Compound, Symmetry, Method, Result
Rb3Eu(PO4)2, "P-3m1, No. 164", DFT-r2SCAN, Rb 4p PDOS per atom integrated over occupied states 6.0; mean energy of the filled rubidium 4p states measured from the valence band edge -9.20 eV; Eu 5d PDOS per atom integrated over occupied states 1.3; mean energy of the filled europium 5d states measured from the valence band edge -3.84 eV; Eu 4f PDOS per atom integrated over occupied states 6.2; mean energy of the filled europium 4f states measured from the valence band edge -0.86 eV
KNaB12H12, "P1, No. 1", DFT-r2SCAN, hole effective mass mh* at 19° from [100] 6.0 mₑ; hole mass mh at 17 degrees from [1−10] 14 mₑ; effective mass of holes at 12° to the ab-plane normal 28 mₑ